DFT results

As4 O2 S3 Se1 [No. 8] / r2SCAN+D3(BJ) / ΔHf: -0.5 eV per atom
SrCa2Al [P4mm] / rMS-RPBEl (remark: doubtful: it includes the strain energy of another functional's geometry) / ΔHf: 0.0 eV per atom
Co1 Cu6 [No. 166] / DFT (r2SCAN) / ΔHf: 0.0 eV per atom
Fe1 Ir1 Ru1 Si1 [No. 216] / DFT (r2SCAN) / ΔHf: -0.4 eV per atom
Mn2 Rh1 Se8 V1 [No. 2] / r2SCAN+rVV10 (remark: doubtful: it includes the strain energy of another functional's geometry) / ΔHf: -0.6 eV per atom
La2InGaO6 [C2/m] / AM05 (remark: doubtful: it includes the strain energy of another functional's geometry) / ΔHf: -2.6 eV per atom
Ba1 Ga4 Pt2 Rh1 [No. 166] / BEEF-vdW (remark: doubtful: it includes the strain energy of another functional's geometry) / ΔHf: -0.6 eV per atom
C1 Ga1 Hf1 Ta1 [No. 164] / r2SCAN+SOC (remark: doubtful: it includes the strain energy of another functional's geometry) / ΔHf: -0.7 eV per atom